compound & case & method & remark & result \\
\hline
amorphous HfO2 with 6.7 OH per nm², then modified (added HF: 1.7 per nm²) & recoil ejection of HfF(OH) from the surface, HfF(OH) with 4 Hf-O bonds to the surface given 10.69 eV of translational energy straight out along the normal, its Hf starting 2.06 Å under the highest atom, single run in a 1.19 nm² cell at 0 K & r2SCAN molecular dynamics & may be off, as the trajectory didn't conserve energy well; a learned potential made the glass & potential energy change at 17.8 fs 1.64 eV; potential energy change at 37.3 fs 4.02 eV; potential energy change at 64.3 fs 5.79 eV; potential energy change at 106.3 fs 7.60 eV; potential energy change at 155.8 fs 8.18 eV; potential energy change at 210.41 fs 6.98 eV \\
pristine Si(100) in the p(2×2) buckled-dimer reconstruction after an uptake of 5.1 HBr nm⁻² & recoil ejection of SiHBr from the surface, COM kick to SiHBr along the outward normal, E$_{recoil}$ = 10.37 eV, 2 Si-Si bonds to slab, group's Si at depth 2.12 Å from topmost atom, A$_{cell}$ = 1.18 nm², T = 0 K, one run & r2SCAN molecular dynamics & - & potential energy change at 121.1 fs 7.61 eV; potential energy change at 147.5 fs 6.96 eV \\